Computed values

crystal & system & theory & remark & result \\
\hline
OZn & copper–lithium complex (CuZn–LiZn), charge -1, spin 1/2, about Cs symmetry, nucleus: Cu with 4 O at 1.86 to 2.02 Å, part of the defect and with the most spin & PBEsol on HSE06 geometries & transition-metal guests' couplings missed their lab check; much of the isotropic part may be the PAW potential's error; the orbital term is left out, and may be large & Fermi contact contribution to the ⁶³Cu hyperfine coupling -127 MHz \\
hydroxylated monoclinic HfO$_{2}$($\bar{1}$11) with 2.3 terminal and 2.3 bridging OH/nm² & reaction O-H* + O-Zr(NMe2)3* → (O)2Zr(NMe2)2* + HNMe2 (later ligand exchange; following O-H* + Zr(NMe2)4 → O-Zr(NMe2)3* + HNMe2; the grafted Zr is bonded to two O of the surface), 1.31 nm² cell & rev-vdW-DF2//r2SCAN+rVV10 & r2SCAN+rVV10 missed its lab check on barriers; other bonds change too & ΔE‡_rev (adsorbed products) 0.81 eV \\
non-crystalline Ga$_{2}$O$_{3}$ & O atom (bonded to 4 Ga; to 3 Ga without the defect; 3.95 Å from the defect) at an O vacancy holding one H (charge +1; as H on metal; the missing O was bonded to 3 Ga; nearest metals Ga at 1.8 Å, Ga at 2.2 Å, Ga at 2.3 Å, Ga at 3.1 Å and Ga at 3.6 Å) & r²SCAN & not checked against measurements; a learned potential made the glass; without the cell's charged background, about 0.2 eV higher per unit of positive charge; with the core hole its sign may differ & O 1s BE shift (initial state only) vs. mean O BE of the defect-free film 0.45 eV; O 1s binding energy shift in the initial-state approximation, relative to the same atom without the defect 0.15 eV \\
SiO$_{2}$(101) (α-cristobalite, OSiMe3: 2.4 nm⁻², OH: 2.4 nm⁻²) & C atom (in a molecule with no bond to the surface; bonded to 2 C and Si) of intact adsorbed SiPh(OMe)3, coverage 0.61 per nm² & r2SCAN ΔSCF on r2SCAN+rVV10 geometries & not checked against measurements; one of several forms of this termination & core-level C 1s binding-energy shift (relative to C bonded to 2 C and Si in gaseous SiPh(OMe)3) -0.23 eV; initial-state part of the C 1s shift (relative to C bonded to 2 C and Si in gaseous SiPh(OMe)3) 0.37 eV; final-state (screening) part of the C 1s shift (relative to C bonded to 2 C and Si in gaseous SiPh(OMe)3) -0.60 eV \\
amorphous In-Zn oxide (In:Zn = 1:2) & Zn atom (bonded to 4 O; 1.72 Å from the defect) at an O vacancy (charge +2; the missing O was bonded to 2 In and 2 Zn; nearest metals Zn at 1.7 Å, In at 2.2 Å, In at 2.3 Å, Zn at 2.9 Å and Zn at 3.2 Å) & r²SCAN & such values missed their lab check; a learned potential made the glass & ⁶⁷Zn quadrupolar coupling constant C_Q -13.5 MHz; quadrupolar asymmetry parameter η$_{Q}$ 0.78 \\
a parallel bilayer of Bi2Te3 in AbCaB AbCaB stacking & sites lettered from the bottom, anions in capitals & r2SCAN+rVV10 & - & interlayer separation measured between the facing planes of atoms 3.222 angstrom; interlayer C-mode frequency (rigid-layer approximation) 8.5 cm⁻¹; ω$_{LBM}$ (rigid layers) 17.3 cm⁻¹ \\
gas-phase ion-pair formation e⁻ + PdH(hfac) → Pd(hfac)⁺ + H⁻ + e⁻ & hfac: hexafluoroacetylacetonato & B2GP-PLYP-D3(BJ)//ωB97X-D3(BJ) & not checked against measurements & reaction threshold energy from thermochemistry at 0 K 10.43 eV \\
amorphous multicomponent oxide with In, Ga and Zn cations in a mole ratio of 4:2:3 & Zn atom (bonded to 4 O; 3.77 Å from the defect) at interstitial H (charge -1; as a hydroxyl; nearest metals Zn at 2.4 Å, In at 2.7 Å, In at 2.8 Å, In at 2.8 Å and Ga at 3.4 Å) & r²SCAN & such values missed their lab check; a learned potential made the glass; it may ionize in a larger cell; metals trap two of the electrons, and in HSE06 such forms are almost never as stable as charge +1; includes a lasting rearrangement of the glass; the sign means little, as η is near 1 & ⁶⁷Zn quadrupolar coupling constant C_Q -14.1 MHz; quadrupolar asymmetry parameter η$_{Q}$ 0.94 \\